Computed values

According to SevenNet-0 (machine-learned potential), the scandium aluminum oxide Sc6Al2O (space group Fm-3m) has an enthalpy of formation of -0.99 eV per atom. At the MS2 level, the niobium ruthenium boride NbRu3B (space group Pm-3m) shows an enthalpy of formation of -0.23 eV per atom. At the DFT (r2SCAN) level, KNaH4N2 (space group Pm) shows an enthalpy of formation of -0.39 eV per atom. According to DFT (r2SCAN), intermetallic Mg2TiZn6 (space group P6/mmm) has an enthalpy of formation of -0.13 eV per atom. According to PET-MAD-S 1.6 (machine-learned potential), InAl2PBi2 (space group P3m1) has an enthalpy of formation of -0.07 eV per atom. At the rMS-RPBEl level, BaRuFeS6 (space group P-6m2) shows an enthalpy of formation of -0.46 eV per atom. According to hybrid DFT (HSE06), Ba2Pb2As2O (space group I4/mmm) has an enthalpy of formation of -0.96 eV per atom. According to PBEsol+D3, Rb2CsKAg4Te4 (space group C2/m) has an enthalpy of formation of -0.59 eV per atom.